We ran AM05 on NbGa5Se9 [P1] (far pair) (remark: doubtful) and found that its calculated widest gap near the Fermi level is 0.624 eV.
When tellurium replacing magnesium (site 2 of 2) in orthorhombic V2Mg3O8 [Cmce] (substitution level 1/6) is calculated with DFT (PBEsol), the calculated widest gap near the Fermi level is 1.862 eV and the calculated gap between filled and empty levels is 0.000 eV. Measurements on undoped V2Mg3O8 (Cmce) find an optical gap of 3.85 eV (fundamental absorption boundary, optical absorption).
We ran HSE06+D3(BJ) on hexagonal ZnSnSe2 [P6_3mc] and found that its calculated widest gap near the Fermi level is 1.093 eV and its calculated gap between filled and empty levels is 1.093 eV.
We ran r2SCAN meta-GGA on neutral copper on the sulfur site in hexagonal CuKS [P6_3/mmc] (24-atom host supercell) and found that its calculated widest gap near the Fermi level is 0.293 eV and its calculated gap between filled and empty levels is 0.000 eV.